Computed values

r2SCAN meta-GGA predicts that O at the (11-22)[1-100] symmetric tilt grain boundary in hcp Ru (one solute atom per 0.95 nm²) (remark: this method missed its lab check) has an E_seg at the most stable segregation site, relative to an interstitial site in bulk Ru (negative if bound) of -0.67 eV.